DFT results

We ran r²SCAN on the neutral Ra vacancy (VRa) in radium indium phosphide RaIn2P2 (P6_3/mmc) (30-atom cell) and found that its mean outward shift of the defect site's first shell of neighbours is 0.056 Å and its largest shift of a host atom is 0.076 Å.